DFT results

We ran RPBE on B diffusion along the Σ19 (116)[1-10] symmetric tilt grain boundary in bcc Mo (remark: the same calculation in r2SCAN missed its lab check; may depend on the cell's width) and found that its activation energy including any defect formation (along [33-1]) is 3.01 eV, its activation energy in the easiest direction minus the bulk's is 0.09 eV and its activation energy in the easiest direction minus the bulk's, plus the segregation energy is -3.01 eV. When volume diffusion of tantalum in ruthenium is calculated with r²SCAN (remark: this method missed its lab check), the activation energy including any defect formation is 5.10 eV. We ran r²SCAN on As diffusion along the Σ11 symmetric tilt grain boundary of fcc Rh with boundary plane (113) and tilt axis [1-10] (remark: this method missed its lab check) and found that its activation energy including any defect formation (along [1-10]) is 2.41 eV, its activation energy including any defect formation (along [33-2]) is 2.70 eV, its activation energy in the easiest direction minus the bulk's is -0.32 eV and its activation energy in the easiest direction minus the bulk's, plus the segregation energy is -0.81 eV. We ran r²SCAN on Al diffusion along the Σ13 (320)[001] symmetric tilt grain boundary in fcc Cu (remark: this method missed its lab check) and found that its activation energy including any defect formation (along [001]) is 0.97 eV, its activation energy including any defect formation (along [2-30]) is 1.57 eV, its activation energy in the easiest direction minus the bulk's is -0.92 eV and its activation energy in the easiest direction minus the bulk's, plus the segregation energy is -1.12 eV.